Computed values

Crystal, Space group, Case, Method, Remark, Result
tetragonal Sr2Si2S5O, #139, -, GGA-PBEsol, -, "near-Fermi-level density of states (DOS, window half-width ≈ 0.4 eV) 0.352 states/eV per atom"
trigonal Cd3Hg2Zn3S8, #156, "neutral Va_S (site 6 of 8), 48-atom cell, from the pure elements", r²SCAN, -, defect formation enthalpy ΔHf 3.86 eV
GeScBiTe4, I-4m2, -, LDA, -, computed band gap 0.00 eV
orthorhombic AgPSe, #62, -, GGA-PBEsol, -, "near-Fermi-level density of states (DOS, window half-width ≈ 0.4 eV) 0.166 states/eV per atom; shear modulus (VRH average) 16.30 GPa; VRH Young's modulus 44.72 GPa; ν_VRH 0.372; longitudinal wave speed cL in a polycrystal 3.818 km/s; vt (polycrystal) 1.724 km/s"
Cd4ZnS5, -, "(010)-oriented film, about 10 Å thick ({110} on the underlying cubic axes)", GGA-PBEsol, -, length of lattice vector a 4.040 Å; cell parameter along the b axis 5.744 Å; mean NN distance 2.417 Å; distance between the outermost atomic planes 8.464 Å
tetragonal Sr4MnSnO8, #123, -, HSE, not the ground state, maximum spin magnetic moment on a single atom 2.740 μ_B
BaPbOsO6, P312, "neutral Pb interstitial, 27-atom cell", mBJ, -, cell spin magnetic moment 2 μ_B; maximum spin magnetic moment on a single atom 0.608 μ_B
In4N2PAs, Pmm2, "Si substituting for P, 1 in 4", r2SCAN+SOC, -, computed energy separation between the highest filled and lowest empty states 0.000 eV